Calculations on the point defect Co_Ni in ScNi₂B [P3₂12, trigonal] (on 1 of 18 sublattice sites) with PBEsol yield a substitution energy of 0.16 eV. Calculations on the point defect Nb_Ta (site 1 of 2) in TaIr₃ [R-3m, rhombohedral] (on 1 of 12 sublattice sites) with optB88-vdW (remark: doubtful: it includes the strain energy of another functional's geometry) yield a substitution energy of 0.33 eV. With r2SCAN, we obtain for B substituting for C in Mo2GaC MAX phase [P63/mmc] (1 in 8) a substitution energy of -0.47 eV. With SevenNet-0 (machine-learned potential), we obtain for the point defect Cl_S (site 2 of 3) in Sc₅GeS₅ [C2/m, monoclinic] (on 1 of 20 sublattice sites) a substitution energy of 0.33 eV. With PBEsol, we obtain for Te substituting for I in Ac3O4I [P4/mmm] (1 in 4) a substitution energy of 2.20 eV. With r2SCAN, we obtain for Cl substituting for S in Cu2HgSnS2Se2 [C2] (1 in 8) a substitution energy of 0.25 eV. With LDA, we obtain for the point defect Zn_Ir in tetragonal VIr (on 1 of 16 sublattice sites) (remark: doubtful: it includes the strain energy of another functional's geometry) a substitution energy of 0.75 eV. With HSE06, we obtain for the point defect Al_Cd in chalcopyrite cadmium tin diarsenide (on 1 of 8 sublattice sites) (remark: doubtful) a substitution energy of 0.22 eV. Calculations on the point defect Pd_Pt in FePtCu₂ [I-4m2, tetragonal] (on 1 of 8 sublattice sites) with PBEsol yield a substitution energy of 0.32 eV. Calculations on the point defect Be_Sb (site 2 of 3) in SbTe [P-3m1, trigonal] (on 1 of 18 sublattice sites) with r2SCAN+rVV10 yield a substitution energy of 0.21 eV. With PET-OMAD-S (machine-learned potential), we obtain for Ag substituting for Mg in MgYCu [C2/m] (1 in 12) a substitution energy of -0.26 eV. Calculations on the point defect Pb_Bi in La₅Cu₂Bi [I4/mcm, tetragonal] (on 1 of 4 sublattice sites) with optB88-vdW (remark: doubtful: it includes the strain energy of another functional's geometry) yield a substitution energy of 0.68 eV. With GAM, we obtain for the point defect Mo_Hf (14-fold site) in Hf₆CoP₂ [P31m, trigonal] (on 1 of 18 sublattice sites) a substitution energy of 0.32 eV. With r2SCAN, we obtain for the point defect Ga_Ti in titanium disilicide [P3₂12, trigonal] (on 1 of 9 sublattice sites) a substitution energy of 3.61 eV. Calculations on Cr substituting for Co in CoPt3 [Pm-3m] (1 in 8) with r2SCAN (remark: doubtful: it includes the strain energy of another functional's geometry) yield a substitution energy of -0.72 eV. With r2SCAN, we obtain for the point defect Zr_Sc (next to 10 Al and 3 Cu) in Sc₂PdCuAl₄ [Amm2, orthorhombic] (on 1 of 8 sublattice sites) a substitution energy of 0.12 eV. With r2SCAN+D3(BJ), we obtain for Nb substituting for Al (next to 1 N) in Al6C3N2 [R-3m] (1 in 24) a substitution energy of 2.08 eV. With r2SCAN, we obtain for the point defect Ag_Pt (next to 1 Al, 7 Pt and 4 Zn) in Pt₅Zn₂Al [Pbam, orthorhombic] (on 1 of 20 sublattice sites) a substitution energy of 0.57 eV. With PBEsol, we obtain for the point defect In_Al in PtNi₃Al₄ [I4/mmm, tetragonal] (on 1 of 16 sublattice sites) a substitution energy of 1.46 eV. Calculations on the point defect Sb_Bi in Ag₄SnBi [F-43m, cubic] (on 1 of 4 sublattice sites) with PBEsol yield a substitution energy of 0.19 eV. With HSE06, we obtain for the point defect Cl_S in KScS₂ [R-3m, rhombohedral] (on 1 of 14 sublattice sites) (remark: doubtful: it includes the strain energy of another functional's geometry) a substitution energy of 0.70 eV. Calculations on the point defect Mo_Ti (site 2 of 2) in Ti₃C₂N [C2/m, monoclinic] (on 1 of 15 sublattice sites) with r2SCAN yield a substitution energy of 2.29 eV. Calculations on Pd substituting for Si in MnFe2Si [Fm-3m] (1 in 8) with r2SCAN+rVV10 (remark: doubtful: it includes the strain energy of another functional's geometry) yield a substitution energy of 3.15 eV. With vdW-DF-cx, we obtain for the point defect Ta_Ti in dititanium carbide [I4₁/amd, tetragonal] (on 1 of 16 sublattice sites) (remark: doubtful: it includes the strain energy of another functional's geometry) a substitution energy of 0.21 eV.